Q: What does r2SCAN give for HoZn3 (Pnma)?
A: The Ho 5d PDOS at E_F (states/eV/Ho atom) is 0.95 and the Zn 3d PDOS at E_F (states/eV/Zn atom) is 0.010.

Q: What does r2SCAN give for Fe3RhSb8 (P2/m)?
A: The Fe 3d PDOS at E_F (states/eV/Fe atom) is 0.54, the Rh 4d PDOS at E_F (states/eV/Rh atom) is 0.26, the Sb 5s PDOS at E_F (states/eV/Sb atom) is 0.014 and the Sb 5p PDOS at E_F (states/eV/Sb atom) is 0.14.

Q: What does r2SCAN give for Fe3Pd6Cu2 (C2/m)?
A: The Fe 3d PDOS at E_F (states/eV/Fe atom) is 0.80, the Pd 4d PDOS at E_F (states/eV/Pd atom) is 0.28 and the Cu 3d PDOS at E_F (states/eV/Cu atom) is 0.13.

Task: estimate the r2SCAN result for RuBiAs (P21/c).
Answer: Ru 4d PDOS at E_F (states/eV/Ru atom) 0.68, Bi 6s PDOS at E_F (states/eV/Bi atom) 0.013, Bi 6p PDOS at E_F (states/eV/Bi atom) 0.42, As 4s PDOS at E_F (states/eV/As atom) 0.024 and As 4p PDOS at E_F (states/eV/As atom) 0.28

Q: What does r2SCAN give for TiW3N4 (Pm-3m)?
A: The Ti 3d PDOS at E_F (states/eV/Ti atom) is 0.63, the W 5d PDOS at E_F (states/eV/W atom) is 1.05 and the N 2p PDOS at E_F (states/eV/N atom) is 0.17.

Task: estimate the r2SCAN result for ScCoAs (P-62m).
Answer: Sc 3d PDOS at E_F (states/eV/Sc atom) 0.22, Co 3d PDOS at E_F (states/eV/Co atom) 0.18, As 4s PDOS at E_F (states/eV/As atom) 0.003 and As 4p PDOS at E_F (states/eV/As atom) 0.044

Task: estimate the r2SCAN result for Pd4PtCu3 (Immm).
Answer: Pd 4d PDOS at E_F (states/eV/Pd atom) 1.03, Pt 5d PDOS at E_F (states/eV/Pt atom) 1.05 and Cu 3d PDOS at E_F (states/eV/Cu atom) 0.17

Task: estimate the r2SCAN result for Pd7SnAs2Te2 (I4/mmm).
Answer: Te 5p PDOS at E_F (states/eV/Te atom) 0.49

Q: What does r2SCAN give for Sr3Ta4O12 (Im-3)?
A: The Sr 4d PDOS at E_F (states/eV/Sr atom) is 0.033, the Ta 5d PDOS at E_F (states/eV/Ta atom) is 0.74 and the O 2p PDOS at E_F (states/eV/O atom) is 0.029.

Task: estimate the r2SCAN result for Ti3Fe2Sn3 (P-62m).
Answer: Ti 3d PDOS at E_F (states/eV/Ti atom) 0.44, Fe 3d PDOS at E_F (states/eV/Fe atom) 0.39, Sn 5s PDOS at E_F (states/eV/Sn atom) 0.023 and Sn 5p PDOS at E_F (states/eV/Sn atom) 0.12

Q: What does r2SCAN give for YZnGa2 (Cmcm)?
A: The Y 4d PDOS at E_F (states/eV/Y atom) is 0.62, the Zn 3d PDOS at E_F (states/eV/Zn atom) is 0.016, the Ga 4s PDOS at E_F (states/eV/Ga atom) is 0.061 and the Ga 4p PDOS at E_F (states/eV/Ga atom) is 0.26.

Q: What does r2SCAN give for Zr2Co (Cmcm)?
A: The Zr 4d PDOS at E_F (states/eV/Zr atom) is 0.76 and the Co 3d PDOS at E_F (states/eV/Co atom) is 0.55.

Q: What does r2SCAN give for In2Ti3S8 (C2/m)?
A: The In 5s PDOS at E_F (states/eV/In atom) is 0.029, the In 5p PDOS at E_F (states/eV/In atom) is 0.019, the Ti 3d PDOS at E_F (states/eV/Ti atom) is 0.27 and the S 3p PDOS at E_F (states/eV/S atom) is 0.014.

Task: estimate the r2SCAN result for CaPd2AsP (I4/mmm).
Answer: Ca 3d PDOS at E_F (states/eV/Ca atom) 0.17, Pd 4d PDOS at E_F (states/eV/Pd atom) 0.35, As 4s PDOS at E_F (states/eV/As atom) 0.056, As 4p PDOS at E_F (states/eV/As atom) 0.40 and P 3p PDOS at E_F (states/eV/P atom) 0.46

Q: What does r2SCAN give for CaPdSi (P21/c)?
A: The Ca 3d PDOS at E_F (states/eV/Ca atom) is 0.26, the Pd 4d PDOS at E_F (states/eV/Pd atom) is 0.21 and the Si 3p PDOS at E_F (states/eV/Si atom) is 0.45.

Q: What does r2SCAN give for MoBe22 (Fd-3m)?
A: The Mo 4d PDOS at E_F (states/eV/Mo atom) is 0.63.